Calculated properties

- Be3Mn4As2Te4 [P-4m2]: r²SCAN+rVV10 largest atomic magnetic moment 3.93 μB, saturation magnetisation μ_0M_s 0.00 T, energy by which FM order is favored over the best competing order -475.3 meV per magnetic atom
- Co<sub>2</sub>InSe<sub>2</sub> [I4/mmm, #139]: r2SCAN largest atomic magnetic moment 2.14 μB, saturation magnetisation μ_0M_s 0.00 T, unsigned degree of spin polarisation at E<sub>F</sub> 0.0 %, energy by which FM order is favored over the best competing order -6 meV per magnetic atom
- BaMnBeP<sub>2</sub> [P4<sub>2</sub>/mmc, #131]: r2SCAN largest atomic magnetic moment 3.49 μB, saturation magnetisation μ_0M_s 0.00 T, energy by which FM order is favored over the best competing order -382 meV per magnetic atom
- Rb2PbCrCl6 [P-1]: r²SCAN+rVV10 largest atomic magnetic moment 3.38 μB, saturation magnetisation μ_0M_s 0.00 T, energy by which FM order is favored over the best competing order -6 meV per magnetic atom
- AgFeSe<sub>2</sub> [Pmc2<sub>1</sub>, #26]: r2SCAN largest atomic magnetic moment 3.44 μB, saturation magnetisation μ_0M_s 0.00 T, energy by which FM order is favored over the best competing order -437 meV per magnetic atom
- KCuCl<sub>3</sub> [Cmcm, #63]: r²SCAN+rVV10 largest atomic magnetic moment 0.58 μB, saturation magnetisation μ_0M_s 0.00 T, energy by which FM order is favored over the best competing order -2 meV per magnetic atom
- Fe<sub>6</sub>ZnInH<sub>2</sub> [P-6m2, #187]: r2SCAN largest atomic magnetic moment 2.48 μB, saturation magnetisation μ_0M_s 1.66 T, unsigned degree of spin polarisation at E<sub>F</sub> 34 %, energy by which FM order is favored over the best competing order 51 meV per magnetic atom
- Cs2NaCrI6 [P-3m1]: r²SCAN+rVV10 largest atomic magnetic moment 3.11 μB, saturation magnetisation μ_0M_s 0.00 T, energy by which FM order is favored over the best competing order -4 meV per magnetic atom
- MnSnO4 [P2/c]: PBE+U (remark: the magnetic order is undecided) largest atomic magnetic moment 2.76 μB, saturation magnetisation μ_0M_s 0.53 T, energy by which FM order is favored over the best competing order 0.0 meV per magnetic atom
- Hf<sub>9</sub>Zr<sub>4</sub>Fe<sub>23</sub> [C2/m, #12]: r2SCAN largest atomic magnetic moment 2.56 μB, saturation magnetisation μ_0M_s 0.89 T, unsigned degree of spin polarisation at E<sub>F</sub> 3 %, energy by which FM order is favored over the best competing order 100 meV per magnetic atom
- Mn<sub>2</sub>TiTaO<sub>6</sub> [R3, #146]: r2SCAN largest atomic magnetic moment 4.08 μB, saturation magnetisation μ_0M_s 0.00 T, energy by which FM order is favored over the best competing order -14 meV per magnetic atom
- NaFeSe2 [C2/c]: r2SCAN largest atomic magnetic moment 3.37 μB, saturation magnetisation μ_0M_s 0.00 T
- MnHfO<sub>3</sub> [Pnma, #62]: r²SCAN+U largest atomic magnetic moment 4.19 μB, saturation magnetisation μ_0M_s 0.00 T, energy by which FM order is favored over the best competing order -13 meV per magnetic atom
- Magnéli phase V<sub>5</sub>O<sub>9</sub>: r²SCAN+U largest atomic magnetic moment 1.39 μB, saturation magnetisation μ_0M_s 0.58 T, energy by which FM order is favored over the best competing order 7 meV per magnetic atom
- CrSnF<sub>6</sub> [P-1, #2]: r2SCAN largest atomic magnetic moment 3.11 μB, saturation magnetisation μ_0M_s 0.41 T, energy by which FM order is favored over the best competing order 1.4 meV per magnetic atom
- LaCo<sub>2</sub>Ni<sub>3</sub> [Cmmm, #65]: r2SCAN largest atomic magnetic moment 1.75 μB, saturation magnetisation μ_0M_s 0.58 T, unsigned degree of spin polarisation at E<sub>F</sub> 47 %, energy by which FM order is favored over the best competing order 14 meV per magnetic atom
- Li<sub>3</sub>FeO<sub>4</sub> [P2/c, #13]: r²SCAN+U largest atomic magnetic moment 2.56 μB, saturation magnetisation μ_0M_s 0.00 T, energy by which FM order is favored over the best competing order -21.8 meV per magnetic atom
- ZrMn<sub>6</sub>P<sub>4</sub> [P-6m2, #187]: PBE largest atomic magnetic moment 1.74 μB, saturation magnetisation μ_0M_s 0.63 T, unsigned degree of spin polarisation at E<sub>F</sub> 34 %, energy by which FM order is favored over the best competing order 7 meV per magnetic atom
- LaCd<sub>2</sub> [P6/mmm, #191]: r2SCAN (remark: the magnetic order is undecided) largest atomic magnetic moment 0.12 μB, saturation magnetisation μ_0M_s 0.00 T, unsigned degree of spin polarisation at E<sub>F</sub> 0.0 %, energy by which FM order is favored over the best competing order -3 meV per magnetic atom
- LiNiO<sub>2</sub> [C2/m, #12]: r²SCAN+U (remark: the magnetic order is undecided) largest atomic magnetic moment 1.49 μB, saturation magnetisation μ_0M_s 0.35 T, unsigned degree of spin polarisation at E<sub>F</sub> 100 %, energy by which FM order is favored over the best competing order 2 meV per magnetic atom
- ZrMoCo<sub>4</sub>Ga<sub>2</sub> [P4/mmm, #123]: r2SCAN largest atomic magnetic moment 1.17 μB, saturation magnetisation μ_0M_s 0.44 T, unsigned degree of spin polarisation at E<sub>F</sub> 98 %, energy by which FM order is favored over the best competing order 98 meV per magnetic atom
- CePdIn [P-62m]: PBE largest atomic magnetic moment 0.60 μB, saturation magnetisation μ_0M_s 0.03 T, unsigned degree of spin polarisation at E<sub>F</sub> 27 %, energy by which FM order is favored over the best competing order -4 meV per magnetic atom
- Sr2NbMoO6 [P4/mcc]: r2SCAN largest atomic magnetic moment 1.21 μB, saturation magnetisation μ_0M_s 0.00 T, energy by which FM order is favored over the best competing order -286 meV per magnetic atom
- CsMoCl3 [P-6m2]: r²SCAN+rVV10 largest atomic magnetic moment 0.70 μB, saturation magnetisation μ_0M_s 0.00 T, energy by which FM order is favored over the best competing order -2 meV per magnetic atom